At the transition-state theory on optB88-vdW//r2SCAN+rVV10 (no better than guessing on published processes) level, the initial uptake of bis(ethylcyclopentadienyl)ruthenium after the inhibitor (dimethylamino)trimethylsilane (100 Pa; a full layer wherever it stays) on TiN(111), with a full layer of NH in the places of the next N versus methylated amorphous SiO2 (a model of SiOCH), with 2.8 Si-CH3 and 1.4 OH per nm² (precursor at 10 Pa) (remark: r2SCAN+rVV10 missed its lab check on sticking probabilities; first steps on ideal surfaces, not a film's selectivity; one patch of a glass that a learned potential made; the slab may have a lower form; this approach missed its lab check on selectivity; uptake on NH-covered TiN may be too low) shows a log10 of the uptake rate on NH-covered TiN over that on SiOCH (150 °C) of -1.1, a log10 of the uptake rate on NH-covered TiN over that on SiOCH (250 °C) of -1.7 and a log10 of the uptake rate on NH-covered TiN over that on SiOCH (350 °C) of -1.9.